We ran binary-encounter-Bethe (BEB) theory on Hartree-Fock orbitals with an ωB97M-V threshold on gaseous Rh(C2H4)(CO) (name: carbonyl(ethylene)rhodium) (remark: not checked against measurements; Hartree-Fock's electronic state may differ from DFT's) and found that its 70 eV total electron ionisation (EI) cross-section is 13.5 Å², its 100 eV total electron ionisation (EI) cross-section is 13.3 Å², its 200 eV total electron ionisation (EI) cross-section is 11.0 Å², its 500 eV total electron ionisation (EI) cross-section is 6.67 Å² and its 1000 eV total electron ionisation (EI) cross-section is 4.10 Å².
We ran binary-encounter-Bethe (BEB) theory on Hartree-Fock orbitals with an ωB97M-V threshold on gaseous Rh(O)H (name: hydridooxorhodium) (remark: not checked against measurements; Hartree-Fock's electronic state may differ from DFT's) and found that its 70 eV total electron ionisation (EI) cross-section is 6.83 Å², its 100 eV total electron ionisation (EI) cross-section is 6.87 Å², its 200 eV total electron ionisation (EI) cross-section is 5.81 Å², its 500 eV total electron ionisation (EI) cross-section is 3.62 Å² and its 1000 eV total electron ionisation (EI) cross-section is 2.25 Å².
We ran binary-encounter-Bethe (BEB) theory on Hartree-Fock orbitals with an ωB97M-V threshold on gaseous PMe2(NHMe) (name: dimethyl(methylamino)phosphine) (remark: not checked against measurements) and found that its 70 eV total electron ionisation (EI) cross-section is 14.5 Å², its 100 eV total electron ionisation (EI) cross-section is 14.0 Å², its 200 eV total electron ionisation (EI) cross-section is 11.0 Å², its 500 eV total electron ionisation (EI) cross-section is 6.36 Å² and its 1000 eV total electron ionisation (EI) cross-section is 3.83 Å².
When gaseous EtSH (name: ethanethiol) is calculated with binary-encounter-Bethe (BEB) theory on Hartree-Fock orbitals with an ωB97M-V threshold (remark: not checked against measurements), the 70 eV total electron ionisation (EI) cross-section is 9.54 Å², the 100 eV total electron ionisation (EI) cross-section is 9.13 Å², the 200 eV total electron ionisation (EI) cross-section is 7.05 Å², the 500 eV total electron ionisation (EI) cross-section is 4.04 Å² and the 1000 eV total electron ionisation (EI) cross-section is 2.42 Å².